Computed values

Task: estimate the DFT (PBEsol) result for WCo4Pd4 in Cm.
Answer: density of states within about 0.2 eV of the Fermi level 0.846 states/eV per atom, spin polarisation near the Fermi level -49.22 % and largest spin moment on one atom 1.715 μB

Task: estimate the HSE06 hybrid DFT result for Gd3Co2Zn in P4/mmm.
Answer: density of states within about 0.2 eV of the Fermi level 0.563 states/eV per atom, spin polarisation near the Fermi level 7.43 % and largest spin moment on one atom 6.892 μB

Task: estimate the r2SCAN meta-GGA result for Zr3Sb4 in I4/mmm.
Answer: density of states within about 0.2 eV of the Fermi level 0.441 states/eV per atom

Q: What does BEEF-vdW give for Au3AgSn3 in Cm?
A: The density of states within about 0.2 eV of the Fermi level is 0.357 states/eV per atom.

Task: estimate the r2SCAN+rVV10 result for Y4CdAuZn2 in Pmm2.
Answer: density of states within about 0.2 eV of the Fermi level 0.719 states/eV per atom

Q: What does r2SCAN meta-GGA give for Mn4HgGaC2 in P-6m2?
A: The density of states within about 0.2 eV of the Fermi level is 0.349 states/eV per atom, the spin polarisation near the Fermi level is -26.12 % and the largest spin moment on one atom is 2.880 μB.

Task: estimate the DFT (PBEsol) result for V5MnNi4 in P4/mmm.
Answer: density of states within about 0.2 eV of the Fermi level 1.007 states/eV per atom, spin polarisation near the Fermi level 10.96 %, elastic constant C11 394.7 GPa, elastic constant C12 96.78 GPa, elastic constant C13 165.9 GPa and elastic constant C33 368.1 GPa

Task: estimate the r2SCAN meta-GGA result for La3Au2 in P4/mbm.
Answer: density of states within about 0.2 eV of the Fermi level 1.070 states/eV per atom and energy relative to the I4/mmm structure -35.67 meV/atom

Task: estimate the r2SCAN meta-GGA result for HfPd in P4/nmm (-1.5% biaxial strain in the (110) plane).
Answer: density of states within about 0.2 eV of the Fermi level 0.731 states/eV per atom, mean Fermi velocity 2.921 10⁵ m/s, energy relative to the unstrained cell 7.605 meV/atom and mean in-plane stress, positive in tension -4.564 GPa

Q: What does DFT (PBEsol) give for La2VNiO6 in R-3 (remark: not the ground state)?
A: The density of states within about 0.2 eV of the Fermi level is 0.569 states/eV per atom, the spin polarisation near the Fermi level is 40.94 % and the largest spin moment on one atom is 1.354 μB.

Task: estimate the r2SCAN meta-GGA result for Ti3C2N in Immm.
Answer: density of states within about 0.2 eV of the Fermi level 0.248 states/eV per atom

Task: estimate the DFT-LDA result for BaPtGe2 in R-3m.
Answer: density of states within about 0.2 eV of the Fermi level 0.372 states/eV per atom and mean Fermi velocity 5.984 10⁵ m/s

Task: estimate the mTASK result for CuAl8 in I4/mmm (+2% biaxial strain in the (001) plane).
Answer: density of states within about 0.2 eV of the Fermi level 0.279 states/eV per atom

Q: What does HSEsol give for BaIn4GeSi2 in P4/mmm?
A: The density of states within about 0.2 eV of the Fermi level is 0.326 states/eV per atom.

Task: estimate the HSE06 hybrid DFT result for HfZr3Mo2Si4 in Amm2 (-2% biaxial strain in the (001) plane) (remark: doubtful: the average over energy may be far from the value at the Fermi level itself, and can even change the other way).
Answer: density of states within about 0.2 eV of the Fermi level 0.248 states/eV per atom

Task: estimate the DFT (PBEsol) result for Zr2CrAg in P4/mmm (-2% biaxial strain in the (001) plane).
Answer: density of states within about 0.2 eV of the Fermi level 0.979 states/eV per atom, mean Fermi velocity 3.034 10⁵ m/s and mean in-plane stress, positive in tension -2.691 GPa

Task: estimate the vdW-DF2 result for ScTiPd6 in P4/mmm (-2% biaxial strain in the (001) plane) (remark: doubtful).
Answer: density of states within about 0.2 eV of the Fermi level 0.350 states/eV per atom

Q: What does DFT-LDA give for SnPtS2Te2 in P2/m (on the lattice of TiPtS2Te2) (remark: doubtful: it relaxed to a cell whose proportions differ from the given one's by over 8%)?
A: The density of states within about 0.2 eV of the Fermi level is 0.374 states/eV per atom.

Q: What does HSE06 hybrid DFT give for RhPd4Zn5 in P4/mmm?
A: The density of states within about 0.2 eV of the Fermi level is 0.189 states/eV per atom.

Q: What does DFT (PBEsol) give for Mn3B4 in Immm?
A: The density of states within about 0.2 eV of the Fermi level is 0.629 states/eV per atom, the spin polarisation near the Fermi level is 17.73 % and the largest spin moment on one atom is 1.639 μB.
Measurements on it find an ordered moment of 0.44 μB (powder, for Mn, Mn at 4(g) site, neutron diffraction).

Task: estimate the r2SCAN-L result for Se in Pm-3m (at 1.5 GPa).
Answer: density of states within about 0.2 eV of the Fermi level 0.509 states/eV per atom and mean Fermi velocity 15.55 10⁵ m/s

Q: What does DFT-LDA give for AgCuPS4 in I-4 (-1.5% biaxial strain in the (001) plane)?
A: The density of states within about 0.2 eV of the Fermi level is 0.674 states/eV per atom.

Task: estimate the DFT (PBEsol) result for CaAg2Si2 in I4/mmm.
Answer: density of states within about 0.2 eV of the Fermi level 0.272 states/eV per atom

Task: estimate the AM05 result for MgZr2Mo in P4/mmm.
Answer: density of states within about 0.2 eV of the Fermi level 0.974 states/eV per atom and mean Fermi velocity 3.170 10⁵ m/s